formula  symmetry  theory  V/N [A^3/atom]
CsRb2AsCl6  P2_1/c  r2SCAN+rVV10  33
Ba3BeZr6Cl18  R-3c  r2SCAN+rVV10  25
CuAgZn2  I-4m2  DFT-r2SCAN  14
Ca2PtGa3  P63/mmc  DFT-r2SCAN  19
Y3Co8Cu  R3m  DFT-r2SCAN  15
NaCaBr2Cl  Cmcm  r2SCAN+rVV10  27
NaLi2AgS2  Ibam  DFT-r2SCAN  19
ZrNi2Zn20  Fd-3m  DFT-r2SCAN  14
BaAg4Al9  I4/mcm  DFT-r2SCAN  19
Cm2TeS2  P-3m1  r2SCAN+rVV10  28
Y2IrPd  Fm-3m  DFT-r2SCAN  21
MnPt6Cu  Fm-3m  DFT-r2SCAN  15
Fr3BiO4  P-1  r2SCAN+rVV10  25
V2WPd  Cmmm  DFT-r2SCAN  14
NaCmPo2  R-3m  r2SCAN+rVV10  34
La2As  I4/mmm  r2SCAN+rVV10  29
KSr2YI8  P2/m  r2SCAN+rVV10  45
CeIn3Cl6  P21/c  r2SCAN+U  33
BaZn3  Pmmn  DFT-r2SCAN  24
Co7Ge3  C2/m  DFT-r2SCAN  12
Ce3CuSnS7  P63  DFT-r2SCAN  23
Al2AsSe4  P4/nnc  r2SCAN+rVV10  25
Zr(O2)(SO4)  Pnma  DFT-r2SCAN  14
Nb3Mn2Zn  P4/mmm  DFT-r2SCAN  15
Mn3PaO6  P1  r2SCAN+U  12
Y6AsS5  C2/m  DFT-r2SCAN  22
BaIn2F8  C2/m  DFT-r2SCAN  13
Ga2Al3O8  C2/m  DFT-r2SCAN  10
RhSbO4  Pnc2  DFT-r2SCAN  11
ScTa2S4  Imm2  DFT-r2SCAN  18
Tl3Cu2HgF9  C2  r2SCAN+U  15
Pt3Cd  Cmmm  DFT-r2SCAN  16